Within r²SCAN, ZnPbHg2SeTe3 in Pmm2 is found to have a formation energy from the elements of -0.30 eV atom⁻¹.
Within vdW-DF3-opt2, Zn3HgS4 in Amm2 is found to have a formation energy from the elements of -0.65 eV atom⁻¹.
Within GGA-PBEsol, MgYAgCu in F-43m is found to have a formation energy from the elements of -0.23 eV atom⁻¹.
Within r²SCAN, ScCu2NiB in P4/mmm is found to have a formation energy from the elements of -0.18 eV atom⁻¹.
Within rVV10, GeSn3S7Se in P3m1 is found to have a formation energy from the elements of -0.39 eV atom⁻¹.
Within GGA-PBEsol, Ca3Al2S6 in R3 is found to have a formation energy from the elements of -1.54 eV atom⁻¹.
Cs2LiRhF6 in P-3m1 was studied in TM, where its formation energy from the elements equals -2.52 eV atom⁻¹.
W2Cr3Mo in Amm2 was studied in PET-OMat-S (machine-learned potential), where its formation energy from the elements equals 0.08 eV atom⁻¹.